DFT results

Within WC, Cu<sub>3</sub>NiSe<sub>2</sub>S<sub>2</sub> [Cmm2] (remark: doubtful: it includes the strain energy of another functional's geometry) is found to have an energy of formation of -0.15 eV/atom.